First-principles data

Within RPBE//r2SCAN+rVV10, the etch step (*Ge)(*Si)(*SiCl)SiCl + HCl(g) → (*Si)(*SiCl)SiCl2 + *GeH (HCl breaking the Si-Ge back bond; Ge in place of one of the site's Si neighbours) on silicon (100) surface in the 2×1 reconstruction with one chlorine atom at each end of every dimer (1.18 nm² cell) (remark: r2SCAN+rVV10 missed its lab check on barriers) is found to have an activation barrier (from the adsorbed state) of 2.23 eV, a transition-state energy (relative to the separated reactants) of 2.30 eV, a reverse barrier of 1.20 eV and an overall barrier (largest rise from any state to a later one) of 2.30 eV.

The reaction N-H* + SiH(NMe2)3 → N-Si(NMe2)3* + H2 (first ligand exchange) on β-Si3N4(0001) surface with 6.0 NH2/nm² and 6.0 NH/nm² (1.50 nm² cell) was studied in HSE06-D3(BJ)//r2SCAN+rVV10 (remark: r2SCAN+rVV10 missed its lab check on barriers), where its activation barrier (from the adsorbed state) equals 1.95 eV, its transition-state energy (relative to the separated reactants) equals 1.26 eV and its reverse barrier (from the adsorbed products) equals 1.48 eV.

Within HSE06-D3(BJ)//r2SCAN+rVV10, the reaction Ru(tmm)(CO)3 → C7H5O3Ru* + H* (by C-H scission; Ru(tmm)(CO)3 = tricarbonyl(trimethylenemethane)ruthenium) on Cu2O(100) with 5.6 bridging OH per nm² (a model of copper's native oxide) (1.43 nm² cell) (remark: r2SCAN+rVV10 missed its lab check on barriers; a lower path may exist) is found to have an activation barrier (from the adsorbed state) of 1.65 eV and a transition-state energy (relative to the separated reactants) of 0.84 eV.

The reaction O-Hf(C5H5)(NMe2)2* + MeOH → O-Hf(C5H5)(NMe2)(OMe)* + HNMe2 (co-reactant's ligand exchange; following O-H* + HfCp(NMe2)3 → O-Hf(C5H5)(NMe2)2* + HNMe2; the grafted Hf is bonded to one O of the surface) on low-cristobalite SiO2(101) with 4.9 single silanol groups per square nanometre (1.63 nm² cell) was studied in HSE06-D3(BJ)//r2SCAN+rVV10 (remark: r2SCAN+rVV10 missed its lab check on barriers; a higher saddle may lie on the way; a lower path may exist; the saddle covers only part of the step), where its activation barrier (from the adsorbed state) equals 0.59 eV, its transition-state energy (relative to the separated reactants) equals -0.23 eV and its reverse barrier (from the adsorbed products) equals 0.37 eV.

The reaction O-H* + ZrCp(NMe2)3 → O-Zr(C5H5)(NMe2)2* + HNMe2 (first ligand exchange) on OH-terminated amorphous HfO2 (6.7 OH/nm²) (1.19 nm² cell) was studied in r2SCAN+rVV10 (remark: this method missed its lab check on barriers; a barrierless path may exist; one patch of a glass that a learned potential made), where its activation barrier (from the adsorbed state) equals 0.10 eV and its transition-state energy (relative to the separated reactants) equals -1.53 eV.

Within r2SCAN+rVV10, the reaction H* + H* → H2(g) (recombinative desorption; both atoms leave one Ge atom) with both atoms from the first of two neighbouring top atoms that aren't dimerised (GeH-H and GeH-H) on Ge(001)-(2×1)-H surface with the in-plane lattice strained −3.0% from its unstrained value (2.41 nm² cell) (remark: this method missed its lab check on barriers) is found to have an activation barrier of 1.66 eV and a reverse barrier (from the adsorbed products) of 0.61 eV.

Within RPBE//r2SCAN+rVV10, the reaction H* + H* → H2(g) (recombinative desorption) at the two atoms of one dimer (Si-H and Si-H) on H-covered Si0.5Ge0.5(001)-2×1, coherently strained to Si (−2.0% in-plane strain) (2.36 nm² cell) (remark: r2SCAN+rVV10 missed its lab check on barriers; one random arrangement of the alloy) is found to have an activation barrier of 2.49 eV and a reverse barrier (from the adsorbed products) of 0.74 eV.

The reaction O-H* + MoO2Cl2 → O-MoOCl2(OH)* on OH/4H-SiC(0001) (one OH on every first-layer Si) (0.98 nm² cell) was studied in optB88-vdW//r2SCAN+rVV10 (remark: r2SCAN+rVV10 missed its lab check on barriers; a higher saddle may lie on the way; a lower path may exist; an unconfirmed saddle; on the hexagonally stacked one of this polytype's two terraces), where its activation barrier (from the adsorbed state) equals 1.55 eV and its transition-state energy (relative to the separated reactants) equals 1.07 eV.